FePd5Cu6 (space group Immm, No. 71) by EAM (force field) (remark: without LO-TO splitting) -> highest zone-center phonon 243 cm⁻¹